First-principles data

r2SCAN+rVV10 run on Ru/o-Hf0.5Zr0.5O2/Ru stack in short circuit ((111)-oriented Pca2_1 film, (0001)-oriented metal), 6 cation planes thick, ordered alloy, hcp Ru strained to fit the film, abrupt single-domain model, polarization counted from cubic fluorite, with Y in place of all the outermost cations and 1/2 O removed for each outermost cation at its top interface, polarized toward the top interface, planes counted from the interface that the polarization points away from (remark: not checked against measurements) finished: mean cation Bader charge in cation plane 1 = 2.57 e, mean cation Bader charge in cation plane 2 = 2.67 e, mean cation Bader charge in cation plane 3 = 2.67 e, mean cation Bader charge in cation plane 4 = 2.67 e, mean cation Bader charge in cation plane 5 = 2.67 e, mean cation Bader charge in cation plane 6 = 2.10 e
r2SCAN+rVV10 run on Mo/o-Hf0.5Zr0.5O2/Mo stack in short circuit ((001)-oriented Pca2_1 film, (110)-oriented metal), 8 cation planes thick, ordered alloy, bcc Mo strained to fit the film, abrupt single-domain model, polarization counted from cubic fluorite, with 1/2 O added for each outermost cation at its top interface, polarized away from the top interface, planes counted from the interface that the polarization points away from (remark: not checked against measurements) finished: mean cation Bader charge in cation plane 1 = 2.59 e, mean cation Bader charge in cation plane 2 = 2.67 e, mean cation Bader charge in cation plane 3 = 2.67 e, mean cation Bader charge in cation plane 4 = 2.67 e, mean cation Bader charge in cation plane 5 = 2.67 e, mean cation Bader charge in cation plane 6 = 2.67 e